Task: estimate the HSE06 result for Ga2CdSiAs4 in I-42m.
Answer: GH 41.87 GPa, Young's modulus (Voigt–Reuss–Hill average) 104.9 GPa, elastic constant C11 111.2 GPa, elastic constant C12 49.98 GPa, elastic constant C13 52.00 GPa and elastic constant C33 104.6 GPa